Computed values

1. vacant N site near the boundary between Al₂O₃ and GaN(0001), 0.9 Å into the GaN from interface 2, the N face, (000-1), of GaN against Al2O3, at a site bonded to 1 Al + 3 Ga: HISS (remark: one site in one model; one charge is only metastable; the same calculation in HSE06 missed its lab check) E(0/-1) − E_V, with E_V of GaN 4.37 eV
2. an O vacancy near the interface of SiO2 on GaN(1-100), 3.5 Å into the amorphous SiO2 from interface 2, at a site bonded to 2 Si: HSE06 (remark: one site in one model; this method missed its lab check) E(+2/0) − E_V, with E_V of GaN 2.09 eV, thermodynamic transition level (+2/0), energy below the conduction band edge of GaN 1.12 eV, ε(+2/0) − E_VBM, a-SiO₂ 3.25 eV, E_CBM(a-SiO₂) − ε(+2/0) 4.23 eV
3. an N vacancy near the interface of Si3N4 on the polar faces of GaN, 5.1 Å into the amorphous Si3N4 from interface 1, the Ga face, (0001), of GaN against Si3N4, at a site bonded to 3 Si: HSE06 (remark: one site in one model; includes a wider rearrangement of the stack; this method missed its lab check) E(+1/0) − E_V, with E_V of GaN 2.46 eV, thermodynamic transition level (+1/0), energy below the conduction band edge of GaN 0.75 eV, ε(+1/0) − E_VBM, a-Si₃N₄ 2.07 eV, E_CBM(a-Si₃N₄) − ε(+1/0) 2.37 eV, E(0/-1) − E_V, with E_V of GaN 2.86 eV, thermodynamic transition level (0/-1), energy below the conduction band edge of GaN 0.35 eV
4. N vacancy in the interfacial region of pseudomorphic Al₀.₂₅Ga₀.₇₅N on GaN(0001), 6.2 Å into the GaN from interface 2, the N face, (000-1), of GaN against Al0.25Ga0.75N, at a site bonded to 4 Ga: HISS (remark: one site in one model; a metastable level in HSE06; the same calculation in HSE06 missed its lab check) E(+3/+2) − E_V, with E_V of GaN 0.90 eV, E(+2/+1) − E_V, with E_V of GaN 0.84 eV